GGA-PBEsol gives B diffusion along the Σ19 (116)[1-10] symmetric tilt grain boundary in bcc W (remark: the same calculation in r2SCAN missed its lab check) a segregation energy from its most stable site in bulk W (negative if bound) of -4.04 eV.